{"compound": "Ca3Pt7Si2", "space_group": "R-3m", "method": "r²SCAN", "L* (CIELAB colour)": 81, "a* value": -1, "b*": 6, "CIE 1976 a,b chroma": 6}
{"compound": "Cr1 Pd6 Sc1", "space_group": "P4/mmm", "method": "r²SCAN", "electric field gradient Vzz at Sc [×10²¹ V/m²]": -0.14, "η of the EFG at Sc": 0.00, "magnitude of CQ(Sc) [MHz]": 0.728, "highest-frequency Sc NQR line [MHz]": 0.156, "electric field gradient Vzz at Cr [×10²¹ V/m²]": -0.82, "η of the EFG at Cr": 0.00}
{"compound": "Fe3 Mo2 Ni1", "space_group": "P6_3/mmc", "method": "r²SCAN", "largest sphere-integrated spin magnetisation [μB]": 2.47, "total energy of the lowest non-AM ordering minus that of the lowest AM ordering [meV per magnetic atom]": -188}
{"compound": "Cs3 Pm2 S6 Y1", "space_group": "C2/m", "method": "r²SCAN+rVV10", "electron effective mass along b [mₑ]": 0.46, "electron effective mass along the a axis [mₑ]": 0.46, "conduction-band effective mass normal to the (001) plane [mₑ]": 0.59}
{"compound": "Ca1 P1 Pt3", "space_group": "P4mm", "method": "r²SCAN", "density of electronic states at εF [per eV per atom]": 0.50}
{"compound": "Ce4C2IBr4", "space_group": "C2/m", "method": "r²SCAN+rVV10", "net magnetization [μ_B/atom]": 0.0}
{"compound": "Ba2 O5 Rh1", "space_group": "Pnma", "method": "r²SCAN", "mean Bader basin volume V_Bader of Ba [Å³]": 22.4, "mean Bader basin volume V_Bader of Rh [Å³]": 9.6, "mean Bader basin volume V_Bader of O [Å³]": 13.0}
{"compound": "Pt2 Ta1 Ti1", "space_group": "P4/mmm", "method": "r²SCAN", "mean Bader basin volume V_Bader of Ti [Å³]": 9.6, "mean Bader basin volume V_Bader of Ta [Å³]": 14.0, "mean Bader basin volume V_Bader of Pt [Å³]": 19.5}
{"compound": "Mo14 Nb1 V1", "space_group": "Cmmm", "method": "r²SCAN", "imaginary part of the interband dielectric function at 0.5 eV": 26, "imaginary part of the interband dielectric function at 0.75 eV": 22, "imaginary part of the interband dielectric function at 1 eV": 26, "imaginary part of the interband dielectric function at 1.25 eV": 30, "imaginary part of the interband dielectric function at 1.5 eV": 32, "imaginary part of the interband dielectric function at 2 eV": 29}
{"compound": "Au1 Cu2 Pd1", "space_group": "P4/mmm", "method": "r²SCAN", "ΔHf [eV per atom]": -0.1}
{"compound": "Al13 Ru4", "space_group": "C2/m", "method": "r²SCAN", "elastic stiffness C44 [GPa]": 70.5, "elastic stiffness C55 [GPa]": 90.1, "elastic stiffness C66 [GPa]": 87.7, "elastic stiffness C15 [GPa]": -1.0, "elastic stiffness C25 [GPa]": 8.5, "elastic stiffness C35 [GPa]": -5.6}
{"compound": "Ge3 Ru2 Tb3", "space_group": "Cmcm", "method": "r²SCAN", "ratio of absorption cross-section to particle volume for a small sphere suspended in water at wavelengths of 400 to 700 nm [μm²/μm³]": 14, "ratio of absorption cross-section to particle volume for a small sphere suspended in water at wavelengths of 700 to 1350 nm [μm²/μm³]": 5.5}
{"compound": "Bi2 Ce1 S6 Tl3", "space_group": "C2/m", "method": "r²SCAN+rVV10", "site-resolved magnetic moment (Ce) [μB]": 1.00}
{"compound": "Ca2 Mg1 Si3 Zn4", "space_group": "P-4m2", "method": "r²SCAN", "mean Bader basin volume V_Bader of Ca [Å³]": 14.0, "mean Bader basin volume V_Bader of Mg [Å³]": 6.6, "mean Bader basin volume V_Bader of Zn [Å³]": 19.1, "mean Bader basin volume V_Bader of Si [Å³]": 24.4}
{"compound": "Fe4Ir5Ga", "space_group": "P4/mmm", "method": "r²SCAN", "shear modulus [GPa]": 94.9, "elastic modulus [GPa]": 253, "negative ratio of transverse to axial strain": 0.33, "theoretical density [g/cm³]": 15.5, "bulk modulus B [GPa]": 256, "universal anisotropic index": 2.0}
{"compound": "Co1 In3 Tm8", "space_group": "P6_3mc", "method": "r²SCAN", "thulium 5d occupation number per atom": 2.0, "band center ε_5d − EF of occupied Tm states [eV]": -1.59, "cobalt 3d occupation number per atom": 7.9, "band center ε_3d − EF of occupied Co states [eV]": -1.62, "indium 5s occupation number per atom": 1.1, "band center ε_5s − EF of occupied In states [eV]": -5.94}